First-principles data

r2SCAN+rVV10 gives monoclinic Ba<sub>2</sub>ZnAsN [P2<sub>1</sub>/m] an elastic tensor component C<sub>44</sub> of 31.2 GPa, an elastic tensor component C<sub>55</sub> of 24.1 GPa, an elastic tensor component C<sub>66</sub> of 20.6 GPa, an elastic tensor component C<sub>15</sub> of 1.4 GPa, an elastic tensor component C<sub>25</sub> of 0.5 GPa and an elastic tensor component C<sub>35</sub> of 9.0 GPa.

r2SCAN+rVV10 predicts that Na3NdEr2Se6 [C2/m] (remark: 4f levels left out) has a hull distance of 5 meV atom⁻¹ and a density of 5.58 g cm⁻³.

r2SCAN+rVV10 gives monoclinic MgSb<sub>4</sub>Se<sub>7</sub> [C2/m] an elastic tensor component C<sub>46</sub> of -0.5 GPa.

r²SCAN predicts that orthorhombic RbPdH [Cmcm] has a hull distance of 0.0 meV atom⁻¹, a cohesive energy per atom of 2.65 eV per atom and a density of 4.40 g cm⁻³.

r²SCAN predicts that tetragonal Pd<sub>12</sub>Sn<sub>3</sub>As [P4/mmm] has a Fermi-level density of states g(E<sub>F</sub>) in the presence of SOC of 0.22 per eV per atom.

r²SCAN gives hexagonal Zr<sub>6</sub>CoP<sub>2</sub> [P-62m] a nearest-neighbour bond length d(Zr–Co) of 2.56 Å and a nearest-neighbour bond length d(Zr–P) of 2.81 Å.

r2SCAN+U gives rhombohedral Bi<sub>2</sub>MnTiO<sub>6</sub> [R3] a hole eff. mass (ab plane) of 2.9 m_e and a c-axis hole mass m<sub>h</sub>,c of 4.7 m_e.

r²SCAN gives monoclinic Mn<sub>3</sub>Al<sub>4</sub>Si<sub>2</sub> [C2] a net spin moment of 0.1 μ_B/atom.

r²SCAN predicts that orthorhombic Ni<sub>4</sub>Pd<sub>5</sub> [Immm] (remark: metallic, and in good metals electrons carry most of the heat) has a Pugh's ductility index (B/G) of 2.67, a longitudinal sound velocity v<sub>L</sub> of 5.01 km s⁻¹, a shear wave velocity of 2.51 km s⁻¹, an average speed of sound of 2.81 km s⁻¹, a characteristic Debye temperature Θ of 353 K and a minimal lattice thermal conductivity (k<sub>min</sub>) of 0.99 W m-1 K-1.

r²SCAN predicts that hexagonal MoOs<sub>3</sub> [P6<sub>3</sub>/mmc] has a Fermi-level density of states g(E<sub>F</sub>) in the presence of SOC of 0.80 per eV per atom.

r²SCAN gives hexagonal Mg<sub>5</sub>Au<sub>3</sub>In [P6<sub>3</sub>/mcm] a DOS at the Fermi level of 0.24 per eV per atom.

r²SCAN gives monoclinic Rh<sub>4</sub>Sn<sub>3</sub>P [Pm] a 3p orbital population per P atom (occupied states) of 3.3 and an occupied P 3p band centre relative to E<sub>F</sub> of -4.47 eV.

r²SCAN gives monoclinic Bi<sub>7</sub>Ta<sub>3</sub>O<sub>18</sub> [C2/m] an average QTAIM atomic volume of Bi of 18.7 Å^3, an average QTAIM atomic volume of Ta of 9.1 Å^3 and an average QTAIM atomic volume of O of 13.9 Å^3.

r²SCAN predicts that tetragonal BaSbS<sub>2</sub>F [P4/nmm] has a theoretical bandgap energy of 0.5 eV.

r2SCAN+U+rVV10 gives monoclinic Tl<sub>2</sub>Fe(CO<sub>3</sub>)<sub>2</sub> [C2/m] an electron effective mass for density of states calculations of 3.5 m_e, a N<sub>c</sub> at room temperature of 1.6e+20 cm^-3, a CB1–CB2 separation within the CBM spin channel of 0.16 eV, a valence-band hole effective mass of 4.7 m_e, an effective hole mass for density of states calculations of 4.3 m_e and a hole effective density of states (Nv) at room temperature of 2.3e+20 cm^-3.

r²SCAN gives HfTiBi [Pnma] an E<sub>form</sub> of -0.2 eV per atom.